DFT results

m-zirconium oxide was studied in rigid-ion Morse (force field), where its E − E_fluorite equals -12.64 meV per atom.